formula  space group  functional  adsorption energy of N by RPBE [eV]
Fe3AlC (10-11)  R-3m  RPBE  -0.68